Computed values

Be2SiO4 in P-42m, No. 111, temperature: 300 by Boltzmann equation in r2SCAN -> average κL at room temperature (BTE, r2SCAN) 92.74 W m⁻¹ K⁻¹, minimum over directions of the r2SCAN lattice thermal conductivity (LTC) at room temperature 76.0 W m⁻¹ K⁻¹, κph anisotropy ratio (max/min, 300 K, r2SCAN-BTE) 1.66, mean fractional phonon linewidth at room temperature from r²SCAN Boltzmann transport calculations 0.34 %, r2SCAN BTE coherent share of κ_lat at room temperature 0.37 %
Mg3HgCd2Sb12 in C2, No. 5, temperature: 300 by Boltzmann equation in r2SCAN+rVV10 -> average κL at room temperature (BTE, r2SCAN) 1.05 W m⁻¹ K⁻¹, lattice contribution to the thermal conductivity along the least conducting axis at room temperature, calculated by solving the BTE with the r²SCAN functional 0.80 W m⁻¹ K⁻¹, κph anisotropy ratio (max/min, 300 K, r2SCAN-BTE) 1.56, mean fractional phonon linewidth at room temperature from r²SCAN Boltzmann transport calculations 3.03 %
post-perovskite CaPtO3, temperature: 300 by Boltzmann equation in r2SCAN -> average κL at room temperature (BTE, r2SCAN) 26.63 W m⁻¹ K⁻¹, lattice contribution to the thermal conductivity along the least conducting axis at room temperature, calculated by solving the BTE with the r²SCAN functional 12.17 W m⁻¹ K⁻¹, κph anisotropy ratio (max/min, 300 K, r2SCAN-BTE) 3.77, mean fractional phonon linewidth at room temperature from r²SCAN Boltzmann transport calculations 0.73 %, r2SCAN BTE coherent share of κ_lat at room temperature 0.76 %
BaSnGeSbAs in P42, No. 77, temperature: 300 by Boltzmann equation in r2SCAN -> average κL at room temperature (BTE, r2SCAN) 0.45 W m⁻¹ K⁻¹, lattice contribution to the thermal conductivity along the least conducting axis at room temperature, calculated by solving the BTE with the r²SCAN functional 0.43 W m⁻¹ K⁻¹, κph anisotropy ratio (max/min, 300 K, r2SCAN-BTE) 1.09, mean fractional phonon linewidth at room temperature from r²SCAN Boltzmann transport calculations 3.02 %, r2SCAN BTE coherent share of κ_lat at room temperature 28.54 %
Sn2TeS in Pmn21, No. 31, temperature: 300 by Boltzmann equation in r2SCAN+rVV10 -> average κL at room temperature (BTE, r2SCAN) 1.20 W m⁻¹ K⁻¹, lattice contribution to the thermal conductivity along the least conducting axis at room temperature, calculated by solving the BTE with the r²SCAN functional 0.42 W m⁻¹ K⁻¹, κph anisotropy ratio (max/min, 300 K, r2SCAN-BTE) 5.16, mean fractional phonon linewidth at room temperature from r²SCAN Boltzmann transport calculations 2.51 %, r2SCAN BTE coherent share of κ_lat at room temperature 5.22 %
SrPb3Dy2Ta2O12 in P21, temperature: 300 by Boltzmann equation in r2SCAN -> average κL at room temperature (BTE, r2SCAN) 1.26 W m⁻¹ K⁻¹, lattice contribution to the thermal conductivity along the least conducting axis at room temperature, calculated by solving the BTE with the r²SCAN functional 1.19 W m⁻¹ K⁻¹, κph anisotropy ratio (max/min, 300 K, r2SCAN-BTE) 1.17, mean relative phonon linewidth at room temperature (r2SCAN) 4.8 %, r2SCAN coherence fraction κC/(κP + κC) at room temperature 46 %
Ag2ZnSiTe4 in I-4, temperature: 300 by Boltzmann equation in r2SCAN+rVV10 -> average κL at room temperature (BTE, r2SCAN) 1.00 W m⁻¹ K⁻¹, lattice contribution to the thermal conductivity along the least conducting axis at room temperature, calculated by solving the BTE with the r²SCAN functional 0.95 W m⁻¹ K⁻¹, κph anisotropy ratio (max/min, 300 K, r2SCAN-BTE) 1.09, mean fractional phonon linewidth at room temperature from r²SCAN Boltzmann transport calculations 3.87 %, r2SCAN BTE coherent share of κ_lat at room temperature 9.17 %
Al3V8(BO3)11 in R32, No. 155, temperature: 300 by Boltzmann equation in r2SCAN (remark: without scattering by spins) -> average κL at room temperature (BTE, r2SCAN) 15.77 W m⁻¹ K⁻¹
K4Ga4Sn12Ge7 in P-43n, No. 218, temperature: 300 by Boltzmann equation in r2SCAN -> average κL at room temperature (BTE, r2SCAN) 1.14 W m⁻¹ K⁻¹, lattice contribution to the thermal conductivity along the least conducting axis at room temperature, calculated by solving the BTE with the r²SCAN functional 1.14 W m⁻¹ K⁻¹, κph anisotropy ratio (max/min, 300 K, r2SCAN-BTE) 1.00, mean relative phonon linewidth at room temperature (r2SCAN) 4.4 %, r2SCAN BTE coherent share of κ_lat at room temperature 21.05 %
trirutile Bi2MgO6, temperature: 300, grain: 50 by Boltzmann equation in r2SCAN -> average κL at room temperature (BTE, r2SCAN) 13.51 W m⁻¹ K⁻¹, lattice contribution to the thermal conductivity along the least conducting axis at room temperature, calculated by solving the BTE with the r²SCAN functional 13.46 W m⁻¹ K⁻¹, κph anisotropy ratio (max/min, 300 K, r2SCAN-BTE) 1.01, mean fractional phonon linewidth at room temperature from r²SCAN Boltzmann transport calculations 1.22 %, r2SCAN BTE coherent share of κ_lat at room temperature 1.78 %, r²SCAN κl,avg at room temperature and grain size d = 50 nm 5.8 W m⁻¹ K⁻¹
ZnSb2 in P41212, No. 92, temperature: 300 by Boltzmann equation in r2SCAN -> average κL at room temperature (BTE, r2SCAN) 6.41 W m⁻¹ K⁻¹, lattice contribution to the thermal conductivity along the least conducting axis at room temperature, calculated by solving the BTE with the r²SCAN functional 5.09 W m⁻¹ K⁻¹, κph anisotropy ratio (max/min, 300 K, r2SCAN-BTE) 1.39, mean fractional phonon linewidth at room temperature from r²SCAN Boltzmann transport calculations 0.78 %, r2SCAN BTE coherent share of κ_lat at room temperature 1.53 %
LaSiAs2P in P21, No. 4, temperature: 300 by Boltzmann equation in r2SCAN -> average κL at room temperature (BTE, r2SCAN) 4.60 W m⁻¹ K⁻¹, lattice contribution to the thermal conductivity along the least conducting axis at room temperature, calculated by solving the BTE with the r²SCAN functional 2.74 W m⁻¹ K⁻¹, κph anisotropy ratio (max/min, 300 K, r2SCAN-BTE) 2.49, mean fractional phonon linewidth at room temperature from r²SCAN Boltzmann transport calculations 0.69 %, r2SCAN BTE coherent share of κ_lat at room temperature 2.61 %
MgCd3Se4 in P-43m, No. 215, temperature: 300 by Boltzmann equation in r2SCAN+rVV10 -> average κL at room temperature (BTE, r2SCAN) 4.76 W m⁻¹ K⁻¹, lattice contribution to the thermal conductivity along the least conducting axis at room temperature, calculated by solving the BTE with the r²SCAN functional 4.76 W m⁻¹ K⁻¹, κph anisotropy ratio (max/min, 300 K, r2SCAN-BTE) 1.00, mode-averaged phonon linewidth normalized by frequency at room temperature in r2SCAN with van der Waals corrections 1.9 %, r2SCAN BTE coherent share of κ_lat at room temperature 3.40 %
CsMoF4 in P21/c, No. 14, temperature: 300 by Boltzmann equation in r2SCAN (remark: without scattering by spins) -> average κL at room temperature (BTE, r2SCAN) 0.64 W m⁻¹ K⁻¹, lattice contribution to the thermal conductivity along the least conducting axis at room temperature, calculated by solving the BTE with the r²SCAN functional 0.48 W m⁻¹ K⁻¹, κph anisotropy ratio (max/min, 300 K, r2SCAN-BTE) 1.55
Ba3Sr3Au4Al4O10 in R3, temperature: 300 by Boltzmann equation in r2SCAN -> average κL at room temperature (BTE, r2SCAN) 0.83 W m⁻¹ K⁻¹, lattice contribution to the thermal conductivity along the least conducting axis at room temperature, calculated by solving the BTE with the r²SCAN functional 0.78 W m⁻¹ K⁻¹, κph anisotropy ratio (max/min, 300 K, r2SCAN-BTE) 1.17, mean relative phonon linewidth at room temperature (r2SCAN) 2.8 %, r2SCAN BTE coherent share of κ_lat at room temperature 35.00 %
MgAs2O6 in P-31m, No. 162, temperature: 300 by Boltzmann equation in r2SCAN -> average κL at room temperature (BTE, r2SCAN) 19.65 W m⁻¹ K⁻¹, minimum over directions of the r2SCAN lattice thermal conductivity (LTC) at room temperature 9.40 W m⁻¹ K⁻¹, κph anisotropy ratio (max/min, 300 K, r2SCAN-BTE) 2.64, mean fractional phonon linewidth at room temperature from r²SCAN Boltzmann transport calculations 0.90 %, r2SCAN BTE coherent share of κ_lat at room temperature 1.45 %
zircon-type ScPO4 in I41/amd, No. 141, temperature: 300 by Boltzmann equation in r2SCAN -> average κL at room temperature (BTE, r2SCAN) 16.89 W m⁻¹ K⁻¹, minimum over directions of the r2SCAN lattice thermal conductivity (LTC) at room temperature 14.3 W m⁻¹ K⁻¹, κph anisotropy ratio (max/min, 300 K, r2SCAN-BTE) 1.54, mean fractional phonon linewidth at room temperature from r²SCAN Boltzmann transport calculations 1.10 %, r2SCAN BTE coherent share of κ_lat at room temperature 3.82 %
Al2WSi2O3N4 in P3m1, No. 156, temperature: 300 by Boltzmann equation in r2SCAN+rVV10 -> average κL at room temperature (BTE, r2SCAN) 72.70 W m⁻¹ K⁻¹, mean fractional phonon linewidth at room temperature from r²SCAN Boltzmann transport calculations 0.84 %, r2SCAN BTE coherent share of κ_lat at room temperature 0.34 %
Mg2ZnN2 in I4/mmm, No. 139, temperature: 300, grain: 20 by Boltzmann equation in r2SCAN -> average κL at room temperature (BTE, r2SCAN) 46.73 W m⁻¹ K⁻¹, lattice contribution to the thermal conductivity along the least conducting axis at room temperature, calculated by solving the BTE with the r²SCAN functional 45.04 W m⁻¹ K⁻¹, κph anisotropy ratio (max/min, 300 K, r2SCAN-BTE) 1.06, mean fractional phonon linewidth at room temperature from r²SCAN Boltzmann transport calculations 0.66 %, r2SCAN BTE coherent share of κ_lat at room temperature 0.40 %, r²SCAN κl,avg at room temperature and grain size d = 20 nm 11.5 W m⁻¹ K⁻¹
Sc2Pt2BiSb in P-4m2, No. 115, temperature: 300, grain: 50 by Boltzmann equation in r2SCAN -> average κL at room temperature (BTE, r2SCAN) 10.18 W m⁻¹ K⁻¹, lattice contribution to the thermal conductivity along the least conducting axis at room temperature, calculated by solving the BTE with the r²SCAN functional 9.57 W m⁻¹ K⁻¹, κph anisotropy ratio (max/min, 300 K, r2SCAN-BTE) 1.10, mean fractional phonon linewidth at room temperature from r²SCAN Boltzmann transport calculations 0.57 %, r2SCAN BTE coherent share of κ_lat at room temperature 0.46 %, r²SCAN κl,avg at room temperature and grain size d = 50 nm 4 W m⁻¹ K⁻¹
Li2Ta2TeSe3 in P3m1, No. 156, temperature: 300 by Boltzmann equation in r2SCAN -> average κL at room temperature (BTE, r2SCAN) 5.95 W m⁻¹ K⁻¹, minimum over directions of the r2SCAN lattice thermal conductivity (LTC) at room temperature 1.31 W m⁻¹ K⁻¹, maximum-to-minimum directional phonon thermal conductivity ratio at room temperature from the r²SCAN functional 6.3, mean relative phonon linewidth at room temperature (r2SCAN) 2.5 %, r2SCAN BTE coherent share of κ_lat at room temperature 1.29 %
ScAlO3 in R3m, No. 160, temperature: 300, grain: 1 by Boltzmann equation in r2SCAN -> average κL at room temperature (BTE, r2SCAN) 21.16 W m⁻¹ K⁻¹, lattice contribution to the thermal conductivity along the least conducting axis at room temperature, calculated by solving the BTE with the r²SCAN functional 18.55 W m⁻¹ K⁻¹, κph anisotropy ratio (max/min, 300 K, r2SCAN-BTE) 1.21, mean fractional phonon linewidth at room temperature from r²SCAN Boltzmann transport calculations 1.50 %, r2SCAN BTE coherent share of κ_lat at room temperature 1.00 %, average lattice thermal conductivity at room temperature for a grain size of 1 nm (BTE, r2SCAN) 1.64 W m⁻¹ K⁻¹
Ba2AuP in Fm-3m, temperature: 300 by Boltzmann equation in r2SCAN -> average κL at room temperature (BTE, r2SCAN) 1.17 W m⁻¹ K⁻¹, lattice contribution to the thermal conductivity along the least conducting axis at room temperature, calculated by solving the BTE with the r²SCAN functional 1.17 W m⁻¹ K⁻¹, κph anisotropy ratio (max/min, 300 K, r2SCAN-BTE) 1.00, mean fractional phonon linewidth at room temperature from r²SCAN Boltzmann transport calculations 4.25 %, r2SCAN BTE coherent share of κ_lat at room temperature 9.11 %
CaAsPO6 in P-6c2, No. 188, temperature: 300 by Boltzmann equation in r2SCAN -> average κL at room temperature (BTE, r2SCAN) 20.43 W m⁻¹ K⁻¹, minimum over directions of the r2SCAN lattice thermal conductivity (LTC) at room temperature 9.40 W m⁻¹ K⁻¹, κph anisotropy ratio (max/min, 300 K, r2SCAN-BTE) 2.75, mean fractional phonon linewidth at room temperature from r²SCAN Boltzmann transport calculations 0.79 %, r2SCAN BTE coherent share of κ_lat at room temperature 1.53 %
Ru2HfSi in Fm-3m, No. 225, temperature: 300 by Boltzmann equation in r2SCAN -> average κL at room temperature (BTE, r2SCAN) 15.62 W m⁻¹ K⁻¹, lattice contribution to the thermal conductivity along the least conducting axis at room temperature, calculated by solving the BTE with the r²SCAN functional 15.62 W m⁻¹ K⁻¹, κph anisotropy ratio (max/min, 300 K, r2SCAN-BTE) 1.00, mean fractional phonon linewidth at room temperature from r²SCAN Boltzmann transport calculations 0.60 %, r2SCAN BTE coherent share of κ_lat at room temperature 1.00 %
Sn6As7P in C2, No. 5, temperature: 300 by Boltzmann equation in r2SCAN+rVV10 -> average κL at room temperature (BTE, r2SCAN) 6.98 W m⁻¹ K⁻¹, lattice contribution to the thermal conductivity along the least conducting axis at room temperature, calculated by solving the BTE with the r²SCAN functional 6.60 W m⁻¹ K⁻¹, κph anisotropy ratio (max/min, 300 K, r2SCAN-BTE) 1.15, mean fractional phonon linewidth at room temperature from r²SCAN Boltzmann transport calculations 0.50 %, r2SCAN BTE coherent share of κ_lat at room temperature 2.00 %
Rb4Pt3S5 in P63/mcm, No. 193, temperature: 300 by Boltzmann equation in r2SCAN -> average κL at room temperature (BTE, r2SCAN) 0.72 W m⁻¹ K⁻¹, lattice contribution to the thermal conductivity along the least conducting axis at room temperature, calculated by solving the BTE with the r²SCAN functional 0.46 W m⁻¹ K⁻¹, κph anisotropy ratio (max/min, 300 K, r2SCAN-BTE) 1.83, mean relative phonon linewidth at room temperature (r2SCAN) 2.4 %, r2SCAN coherence fraction κC/(κP + κC) at room temperature 18 %
RbGaP2 in P21, temperature: 300 by Boltzmann equation in r2SCAN -> average κL at room temperature (BTE, r2SCAN) 2.20 W m⁻¹ K⁻¹, lattice contribution to the thermal conductivity along the least conducting axis at room temperature, calculated by solving the BTE with the r²SCAN functional 1.22 W m⁻¹ K⁻¹, κph anisotropy ratio (max/min, 300 K, r2SCAN-BTE) 2.21, mean fractional phonon linewidth at room temperature from r²SCAN Boltzmann transport calculations 1.31 %, r2SCAN BTE coherent share of κ_lat at room temperature 2.29 %
AlSiCN in Pmn21, temperature: 300 by Boltzmann equation in r2SCAN -> average κL at room temperature (BTE, r2SCAN) 255.46 W m⁻¹ K⁻¹, minimum over directions of the r2SCAN lattice thermal conductivity (LTC) at room temperature 235 W m⁻¹ K⁻¹, κph anisotropy ratio (max/min, 300 K, r2SCAN-BTE) 1.25, mean fractional phonon linewidth at room temperature from r²SCAN Boltzmann transport calculations 0.18 %, r2SCAN BTE coherent share of κ_lat at room temperature 0.05 %
α-AlF3 in R-3c, temperature: 300 by Boltzmann equation in r2SCAN -> average κL at room temperature (BTE, r2SCAN) 20.70 W m⁻¹ K⁻¹, minimum over directions of the r2SCAN lattice thermal conductivity (LTC) at room temperature 18.2 W m⁻¹ K⁻¹, κph anisotropy ratio (max/min, 300 K, r2SCAN-BTE) 1.41, mean fractional phonon linewidth at room temperature from r²SCAN Boltzmann transport calculations 1.03 %, r2SCAN BTE coherent share of κ_lat at room temperature 2.53 % [experiment: AlF3 (phase not stated): thermal conductivity = 0.31 W/(m K) (cross-plane, 0.194-0.544 um film on sapphire)]
MgBeTe2 in I-42d, No. 122, temperature: 300 by Boltzmann equation in r2SCAN+rVV10 -> average κL at room temperature (BTE, r2SCAN) 15.39 W m⁻¹ K⁻¹, minimum over directions of the lattice thermal conductivity (LTC) at room temperature using r²SCAN with a dispersion correction 14.2 W m⁻¹ K⁻¹, κph anisotropy ratio (max/min, 300 K, r2SCAN-BTE) 1.13, mean fractional phonon linewidth at room temperature from r²SCAN Boltzmann transport calculations 0.49 %, r2SCAN BTE coherent share of κ_lat at room temperature 0.74 %
delafossite CuAlO2 in R-3m, No. 166, temperature: 300, grain: 20 by Boltzmann equation in r2SCAN -> average κL at room temperature (BTE, r2SCAN) 62.94 W m⁻¹ K⁻¹, lattice contribution to the thermal conductivity along the least conducting axis at room temperature, calculated by solving the BTE with the r²SCAN functional 56.38 W m⁻¹ K⁻¹, mean fractional phonon linewidth at room temperature from r²SCAN Boltzmann transport calculations 1.71 %, r2SCAN BTE coherent share of κ_lat at room temperature 0.24 %, r²SCAN κl,avg at room temperature and grain size d = 20 nm 16.5 W m⁻¹ K⁻¹ [experiment: thermal conductivity = 3.5 W/(m K) (delafossite, 298 K, bulk material)]